First-principles data

ordered Ga$_{0.5}$Al$_{0.5}$P$_{0.5}$Sb$_{0.5}$ in Pm, neutral Sb antisite on the P site (site 3 of 3), 24 atoms per supercell by HSE03 -> theoretical widest gap in the density of states around E$_{F}$ 0.487 eV, theoretical HOMO-LUMO energy gap ΔE$_{HL}$ 0.487 eV
Ti$_{2}$LaKO$_{6}$ in Imm2, Zr-on-La substitution, 1 out of 4 by N12 -> theoretical widest gap in the density of states around E$_{F}$ 2.123 eV, theoretical HOMO-LUMO energy gap ΔE$_{HL}$ 0.000 eV